According to DFT (r2SCAN), Co$_{2}$CaSrO$_{5}$ (Pmc2$_{1}$, no. 26) has a current spin polarization along the optimal direction of 0.0 %, a maximal altermagnetic spin-splitting energy of 0.00 eV, a mean altermagnetic spin-splitting energy ⟨ΔE⟩ of 0.000 eV and an energy by which the lowest altermagnetic ordering is favored over its best non-AM competitor of -183.7 meV per magnetic atom.
At the DFT (r2SCAN) level, ZnK4Te3O12 (No. 166) shows a ρ$_{calc}$ of 4.58 g/cm3, an energy relative to competing phases of 27 meV per atom and a cohesive energy of 3.73 eV per atom.